DFT (r2SCAN) gives an interstitial Sb solute atom in hydrogen-containing amorphous silicon nitride (SiN:H, 20% H) (charge state +1, ground-state site in each structural model, averaged over models) (remark: the glass is a bond-switching model; the guest binds to a flaw of the glass in some cells) a Bader charge of Sb of 1.17 e and a net spin moment of 0 μB.
r2SCAN+rVV10 predicts that the etch step (*Si)GeCl3 + HCl(g) → *SiH + GeCl4(g) (HCl breaking the last Ge-Si back bond; once the site has reacted with 2 Cl2) on Si0.5Ge0.5(100)-(2×1), with one Cl on each dimer atom (four-coordinate germanium site, initial bond distances 2.17, 2.17 and 2.17 Å to chlorine and 2.52 Å to silicon, 1.22 nm² cell) (remark: includes the strain of a crowded layer; one random arrangement of the alloy) has a length of the new Si-H bond in the product of 1.47 Å.
DFT (r2SCAN) gives interstitial C next to interstitial N in diamond cubic Si [Fd-3m] (charge 0, Cs symmetry, local vibrational mode: the 4th highest of 6, shared by the defect's N and C) an isotope shift of the harmonic wavenumber (¹⁵N in place of ¹⁴N at the defect's N) of -13.4 cm-1 and an isotope shift of the harmonic wavenumber (¹³C in place of ¹²C at the defect's C) of -15.4 cm-1.
harmonic transition-state theory on r2SCAN+rVV10//rev-vdW-DF2 predicts that the reaction Ru(Me-amd)2(CO)* → Ru(Me-amd)2* + CO* on Al-terminated RuAl(100) (Me-amd: N,N'-dimethylacetamidinate) (remark: the same calculation in rev-vdW-DF2 missed its lab check on barriers) has a log10 of the forward rate constant in s⁻¹ (200 °C) of -7.9, a log10 of the forward rate constant in s⁻¹ (300 °C) of -4.1, a log10 of the forward rate constant in s⁻¹ (400 °C) of -1.5 and a log10 of the backward rate constant in s⁻¹ (300 °C, per site at unit coverages) of 9.2.
optB88-vdW//r2SCAN+rVV10 predicts that a full inhibitor layer of pentanenitrile (bound by BuCN → C5H8N* + ½ H2) on clean Mo(110) (1.54 nm² periodic slab, molecular surface concentration 2.6 nm⁻²) (remark: r2SCAN+rVV10 missed its lab check on layers' densities and losses) has a mean reaction energy per molecule of -2.66 eV and a reaction energy of putting back the most weakly held molecule of -2.16 eV.
r2SCAN-D4//PBE0-D3(BJ) predicts that the gas-phase reaction Sn(dmap)2 → Sn(dmap) + dmap (dmap: 1-dimethylamino-2-propoxo) (remark: not checked against measurements) has a bond dissociation enthalpy at 298 K of 356.8 kJ/mol.
rev-vdW-DF2 gives the reaction Ni(iPr-dad)2(g) + 2/3 Si3H8(g) → NiSi2(s) + 4 CH3C(CH2)NH2(g) + 2 C2H4(g) + 2/3 H2(g) (iPr-dad: 1,4-diisopropyl-1,4-diazabutadiene) (remark: this method missed its lab check, putting depositions too far uphill) an electronic reaction energy of 0.38 eV, a reaction free energy with each gas at 1 bar (200 °C) of -3.66 eV, a reaction free energy with each gas at 1 bar (300 °C) of -4.49 eV and a reaction free energy with each gas at 1 bar (400 °C) of -5.32 eV.
r2SCAN on r2SCAN+rVV10 geometries predicts that an O atom (bonded to C and Hf; accepting an H bond from O; one of 4 alike) of intact adsorbed Hf(OMe)4 on O/TiN(111) (1 ML in bulk-continuation N sites, 1/3 of the O present as OH) (θ = 1.08 nm⁻²) (remark: an idealized termination) has a Bader charge of O (ground state) of -1.23 e and a range of the initial-state O 1s shifts over the like atoms (highest less lowest) of 0.28 eV.
transition-state theory on rev-vdW-DF2//r2SCAN+rVV10 predicts that the reaction O-H* + HfCp(NMe2)3 → O-Hf(C5H5)(NMe2)2* + HNMe2 (HfCp(NMe2)3 = (cyclopentadienyl)tris(dimethylamido)hafnium) at a full inhibitor layer of trimethoxy(propyl)silane (bound by Si(nPr)(OMe)3 + H* → SiC5H13O2* + CH4O; 2.8 per nm²) on amorphous SiO2 surface bearing 4.1 OH groups per nm² (at a gas pressure of 10 Pa, in a 1.45 nm² simulation cell) (remark: not checked against measurements; a higher saddle may lie on the way; a spectator ligand has slipped on or left its metal; no saddle was found; one patch of a glass that a learned potential made; the products lie above the transition state; the slab has a lower form; with estimated vibrations) has a log10 of the net rate per site in s⁻¹, ignoring competing reactions (150 °C) of -38.9, a log10 of the net rate per site in s⁻¹, ignoring competing reactions (250 °C) of -32.2 and a log10 of the net rate per site in s⁻¹, ignoring competing reactions (350 °C) of -27.7.
transition-state theory on rev-vdW-DF2//r2SCAN+rVV10 gives the reaction C6H13S* → C6H12 + SH* at a full inhibitor layer of hexanethiol (bound by HexSH → C6H13S* + ½ H2; 5.7 per nm²) on bare Ru(0001) (1.57 nm² cell) (remark: r2SCAN+rVV10 missed its lab check on layers' densities and losses; a lower path may exist; other bonds change too; the loss may only thin the layer; with estimated vibrations) a log10 of the net rate per site in s⁻¹, ignoring competing reactions (150 °C) of -5.4, a log10 of the net rate per site in s⁻¹, ignoring competing reactions (250 °C) of -1.8, a log10 of the net rate per site in s⁻¹, ignoring competing reactions (350 °C) of 0.6 and a log10 of the net rate per site in s⁻¹, ignoring competing reactions (450 °C) of 2.3.
ωB97M(2)//PBE0-D3(BJ) gives the gas-phase reaction AlH2Cl → AlCl + H2 (remark: the same calculation in ωB97M-V missed its lab check on main-group barriers; the program warned about an electronic state) an activation enthalpy at 298 K (one step) of 334.7 kJ/mol.
scalar-relativistic r2SCAN predicts that a pair of neutral Kr and Xe atoms in vacuum (lowest-energy spin-unrestricted solution found) has an expectation value of S² (0.3 Å apart) of 2.01, an expectation value of S² (0.35 Å apart) of 2.01, an expectation value of S² (0.4 Å apart) of 0.00, an expectation value of S² (0.45 Å apart) of 2.00, an expectation value of S² (0.5 Å apart) of 2.01 and an expectation value of S² (0.6 Å apart) of 6.02.